DFT results

Q: What does transition-state theory on PBEsol give for a single Rh adatom at an A step (with a square microfacet), with Sn in every second site of its edge, of Rh(111) (remark: the same calculation in r2SCAN+rVV10 missed its lab check on barriers; the added element's arrangement is assumed; the prefactor is assumed, and may be tenfold off)?
A: The on-terrace surface-diffusion hopping rate per path at 25 °C is 2e+10 s⁻¹, the on-terrace surface-diffusion hopping rate per path at 100 °C is 5.9e+10 s⁻¹ and the on-terrace surface-diffusion hopping rate per path at 250 °C is 2e+11 s⁻¹.

Task: estimate the r²SCAN on HSE06 geometries result for an interstitial vanadium atom in zincblende Si0.5Ge0.5 (an ordered alloy, charge 0, spin 1/2, about C3v symmetry, nucleus: Ge with 4 Si at 2.38 to 2.40 Å, 4.91 Å from the atom with the most spin) (remark: the ground state is unsure; the isotropic part lacks core polarization).
Answer: a_iso(⁷³Ge) -24.3 MHz and b(⁷³Ge) (hyperfine tensor with A∥ = a + 2b) -1.84 MHz

Task: estimate the DFT (r2SCAN) result for an O atom (bonded to 3 Ga; 3.66 Å from the defect) at an O vacancy (charge 0; the missing O was bonded to 3 Ga; nearest metals Ga at 2.1 Å, Ga at 2.1 Å, Ga at 2.3 Å, Ga at 3.0 Å and Ga at 3.2 Å) in amorphous Ga2O3 (remark: not checked against measurements; a learned potential made the glass; with the core hole its sign may differ).
Answer: O 1s XPS binding energy shift (initial-state approximation) referenced to the mean of all O sites in the defect-free film 0.15 eV and initial-state contribution to the O 1s binding energy shift, referenced to the same atom with no defect present 0.08 eV

Q: What does hybrid DFT (HSE06) give for a regular Si-Si bond near the interface of SiO2 on Si(001) under 1.5% biaxial tension (1.6 Å deep in the Si from interface 1, site with 1 O and 3 Si bonds) (remark: one site in one model)?
A: The shortest distance across the site, Si-Si (charge state 0) is 2.35 Å.

Task: estimate the rev-vdW-DF2 result for the band of the symmetric N-H stretch of NH2 bonded to Mo and N (one mode per cell) at the reacting site after the step N2H4 → NHNH2* + H* (N2H4 dissociates at a bond to H) on Mo(110) with 0.5 ML O in threefold hollows, (2×1) (in-plane cell area of 1.1 nm²) (remark: such values missed their lab check in r2SCAN+rVV10; the product may have lower forms).
Answer: harmonic frequency 3231 1/cm

Q: What does DFT (r2SCAN) give for an In atom (bonded to 6 O; to 5 O without the defect; 3.19 Å from the defect) at interstitial H (charge -1; as a hydroxyl; nearest metals Ga at 2.4 Å, Ga at 2.7 Å, In at 2.7 Å, Ga at 2.8 Å and In at 3.2 Å) in amorphous ternary oxide containing indium and gallium in a mole ratio of 1 to 5 (remark: not checked against measurements; a learned potential made the glass; it may ionize in a larger cell; metals trap two of the electrons, and in HSE06 such forms are almost never as stable as charge +1; without the cell's charged background, about 0.2 eV higher per unit of positive charge; with the core hole its sign may differ)?
A: The In 1s XPS binding energy shift (initial-state approximation) referenced to the mean of all In sites in the defect-free film is -0.07 eV and the initial-state contribution to the In 1s binding energy shift, referenced to the same atom with no defect present is -0.25 eV.

Task: estimate the DFT (r2SCAN) result for a Zn atom (bonded to 4 O; 3.56 Å from the defect) at an O vacancy (charge +2; the missing O was bonded to 4 Zn; nearest metals Zn at 2.2 Å, Zn at 2.2 Å, Zn at 2.3 Å, Zn at 2.6 Å and In at 2.9 Å) in amorphous ternary oxide containing indium and zinc in a mole ratio of 1 to 5 (remark: not checked against measurements; a learned potential made the glass; without the cell's charged background, about 0.2 eV higher per unit of positive charge; with the core hole its sign may differ).
Answer: Zn 1s XPS binding energy shift (initial-state approximation) referenced to the mean of all Zn sites in the defect-free film 0.12 eV and initial-state contribution to the Zn 1s binding energy shift, referenced to the same atom with no defect present -0.02 eV

Q: What does DFT (r2SCAN) give for near-interfacial H_i defect in an a-HfO2/a-Al2O3 stack (distance to interface 1 = 5.8 Å, in a-HfO2, CN(O) = 1 at q = +1, CN(Hf) = 3 at q = -1, EF - E_VBM(a-HfO2) = 0, μ referenced to H2 molecules) (remark: one site in one model; not checked against measurements)?
A: The E_f (q = +1) is -2.61 eV.